Calculated properties

Task: estimate the DFT (r2SCAN) result for SrRhGa6 (P4/mmm).
Answer: a 4.318 Å and lattice parameter c 8.203 Å